* orthorhombic Mg2Pd3Au in No. 65: r2SCAN optical dielectric constant (real part, 633 nm) -7.4, absorptive part ε2 of the complex permittivity for 633 nm light 15
* tetragonal ZrNb in No. 129: r2SCAN optical dielectric constant (real part, 633 nm) -8.6, absorptive part ε2 of the complex permittivity for 633 nm light 19
* tetragonal BaPd9Ge2 in No. 141: r2SCAN optical dielectric constant (real part, 633 nm) -5.3, absorptive part ε2 of the complex permittivity for 633 nm light 23
* MnPtZn2 in Fm-3m: r2SCAN optical dielectric constant (real part, 633 nm) -4.6, absorptive part ε2 of the complex permittivity for 633 nm light 10
* monoclinic BaBi(CO3)2 in No. 15: r2SCAN optical dielectric constant (real part, 633 nm) 1.9, absorptive part ε2 of the complex permittivity for 633 nm light 0.08
* La3Ni2Si2N3 in I4/mmm: r2SCAN optical dielectric constant (real part, 633 nm) 5.3, absorptive part ε2 of the complex permittivity for 633 nm light 5.7
* Ce2Ni2Sn in Immm: r2SCAN optical dielectric constant (real part, 633 nm) 0.86, absorptive part ε2 of the complex permittivity for 633 nm light 21
* orthorhombic VNiRhIr in No. 47: r2SCAN optical dielectric constant (real part, 633 nm) -8.7, absorptive part ε2 of the complex permittivity for 633 nm light 56
* tetragonal Ca2CuGa7 in No. 115: r2SCAN optical dielectric constant (real part, 633 nm) 4.1, absorptive part ε2 of the complex permittivity for 633 nm light 28
* tetragonal La2AgSb4 in No. 115: r²SCAN+rVV10 optical dielectric constant (real part, 633 nm) 1.6, absorptive part ε2 of the complex permittivity for 633 nm light 8.4
* tetragonal NbNi2Ru in No. 123: r2SCAN optical dielectric constant (real part, 633 nm) -5.4, absorptive part ε2 of the complex permittivity for 633 nm light 50
* trigonal Mg6Pd2Cu in No. 164: r2SCAN optical dielectric constant (real part, 633 nm) -8.9, absorptive part ε2 of the complex permittivity for 633 nm light 15
* tetragonal CaPtAuAl2 in No. 129: r2SCAN optical dielectric constant (real part, 633 nm) -15, absorptive part ε2 of the complex permittivity for 633 nm light 13
* hexagonal MgZrAu in No. 194: r2SCAN optical dielectric constant (real part, 633 nm) 3.1, absorptive part ε2 of the complex permittivity for 633 nm light 21
* Ti5Ru6Zn in Immm: r2SCAN optical dielectric constant (real part, 633 nm) 19, absorptive part ε2 of the complex permittivity for 633 nm light 31
* cubic LaPd3Rh4O12 in No. 204: r2SCAN optical dielectric constant (real part, 633 nm) 9.8, absorptive part ε2 of the complex permittivity for 633 nm light 7.9
* cubic Cu7P in No. 225: r2SCAN optical dielectric constant (real part, 633 nm) -16, absorptive part ε2 of the complex permittivity for 633 nm light 13
* monoclinic IrGa in No. 12: r2SCAN optical dielectric constant (real part, 633 nm) 7.1, absorptive part ε2 of the complex permittivity for 633 nm light 19
* monoclinic La3Ga4Ge4 in No. 10: r2SCAN optical dielectric constant (real part, 633 nm) 9.3, absorptive part ε2 of the complex permittivity for 633 nm light 21
* tetragonal NbNi6Al in No. 123: r2SCAN optical dielectric constant (real part, 633 nm) -9.2, absorptive part ε2 of the complex permittivity for 633 nm light 36
* Y4Ni3Zn in Pmm2: r2SCAN optical dielectric constant (real part, 633 nm) -4.9, absorptive part ε2 of the complex permittivity for 633 nm light 18
* orthorhombic Ta5Nb7 in No. 65: r2SCAN optical dielectric constant (real part, 633 nm) -2.4, absorptive part ε2 of the complex permittivity for 633 nm light 12
* tetragonal V3Mn4Fe in No. 123: r2SCAN optical dielectric constant (real part, 633 nm) 6.2, absorptive part ε2 of the complex permittivity for 633 nm light 17
* orthorhombic Fe3Pt in No. 47: r2SCAN optical dielectric constant (real part, 633 nm) -3.7, absorptive part ε2 of the complex permittivity for 633 nm light 22
* Y4Ni3Si in Pmm2: r2SCAN optical dielectric constant (real part, 633 nm) -4.5, absorptive part ε2 of the complex permittivity for 633 nm light 19
* tetragonal Zn3Al5 in No. 123: r2SCAN optical dielectric constant (real part, 633 nm) -41, absorptive part ε2 of the complex permittivity for 633 nm light 37
* FePdPt2 in P4/mmm: r2SCAN optical dielectric constant (real part, 633 nm) -16, absorptive part ε2 of the complex permittivity for 633 nm light 26
* orthorhombic CaYCuAu in No. 38: r2SCAN optical dielectric constant (real part, 633 nm) -9.6, absorptive part ε2 of the complex permittivity for 633 nm light 10
* tetragonal La2Ni4RhSb3 in No. 115: r2SCAN optical dielectric constant (real part, 633 nm) 1.2, absorptive part ε2 of the complex permittivity for 633 nm light 14
* tetragonal Au9Zn4 in No. 87: r2SCAN optical dielectric constant (real part, 633 nm) -13, absorptive part ε2 of the complex permittivity for 633 nm light 7.6
* orthorhombic NbBi in No. 51: r²SCAN+rVV10 optical dielectric constant (real part, 633 nm) 3.6, absorptive part ε2 of the complex permittivity for 633 nm light 27
* Rh2GeAs in Pmc21: r2SCAN optical dielectric constant (real part, 633 nm) 14, absorptive part ε2 of the complex permittivity for 633 nm light 22